DFT-PBEsol gives Zn substituting for Na in NaYP2O7 (P21) (1 in 4) a net spin moment of the cell of 1 μB and a largest spin moment on one atom of 0.291 μB.
DFT-PBEsol predicts that N_O (site 2 of 8) in ordered Hf0.75Zr0.25O2 (Pm, No. 6) (1 in 16) has a net spin moment of the cell of 1 μB and a largest spin moment on one atom of 0.630 μB.
LDA+SOC gives Ga_Mg in TiMg6O8 (Fm-3m, No. 225) (4.17% Ga) a net spin moment of the cell of 0.996 μB, a largest spin moment on one atom of 0.291 μB and a largest orbital moment on one atom, in size of 0.016 μB.
DFT-PBEsol predicts that Fe_Cu in SnCu4Sr (F-43m, No. 216) (1 in 16) (remark: doubtful: the moment doesn't fit the electron count, so bands are partly filled on this k-mesh) has a net spin moment of the cell of 3.126 μB and a largest spin moment on one atom of 2.627 μB.
DFT-HSE06 gives Fe_Ir (next to 10 Ir and 2 Mn) in Ir8Mn (I4/mmm, No. 139) (1 in 24) (remark: doubtful) a net spin moment of the cell of 7.039 μB.
rVV10 gives I_Se (site 1 of 2) in ordered MoS1.5Se0.5 (R3m, No. 160) (1 in 6) (remark: doubtful: it relaxed to a cell whose proportions differ from the given one's by over 8%) a net spin moment of the cell of 0.625 μB and a largest spin moment on one atom of 0.104 μB.
r2SCAN+D3(BJ)-ATM gives Sb_Se (site 2 of 2) in Zn6SSe2Te3 (Cm, No. 8) (1 in 4) (remark: doubtful) a net spin moment of the cell of 0.333 μB and a largest spin moment on one atom of 0.086 μB.
LAK predicts that Ga_Si (site 2 of 2) in GeSi2N4 (P21/m, No. 11) (25% Ga) has a net spin moment of the cell of 1 μB and a largest spin moment on one atom of 0.269 μB.
optB86b-vdW predicts that V_Ba^0 (9-fold site) in MgBa2P2 (Cmc21, No. 36) (30-atom cell) (remark: doubtful: the moment doesn't fit the electron count, so bands are partly filled on this k-mesh) has a net spin moment of the cell of 1.164 μB and a largest spin moment on one atom of 0.165 μB.
DFT-r2SCAN predicts that Ti_Ca in cotunnite-type CaF2 (1 in 8) has a net spin moment of the cell of 2 μB and a largest spin moment on one atom of 1.698 μB.
DFT-PBEsol predicts that W_Sr in tetragonal TiSrO3 (1 in 8) has a net spin moment of the cell of 3.96 μB.
DFT-r2SCAN predicts that La_Sr in SrGeOSe2 (P212121, No. 19) (1 in 8) has a net spin moment of the cell of 1 μB and a largest spin moment on one atom of 0.209 μB.
TASK predicts that Bi_Te (next to 4 Cd) in Cd3Mg3Se4Te2 (P3m1, No. 156) (1 in 8) (remark: doubtful: the moment doesn't fit the electron count, so bands are partly filled on this k-mesh) has a net spin moment of the cell of 0.840 μB and a largest spin moment on one atom of 0.259 μB.
DFT-PBEsol gives V_H^0 in tetragonal AlNaH4 (60-atom cell) a net spin moment of the cell of 1 μB and a largest spin moment on one atom of 0.056 μB.
DFT-r2SCAN predicts that V_Ga^0 in Ga2CdSiO6 (P-3m1, No. 164) (40-atom cell) has a net spin moment of the cell of 3 μB and a largest spin moment on one atom of 0.808 μB.
DFT-PBEsol predicts that Fe_Sn in ordered Sn0.25Ge0.25Si0.5O2 (P2, No. 3) (1 in 4) has a net spin moment of the cell of 4 μB and a largest spin moment on one atom of 2.981 μB.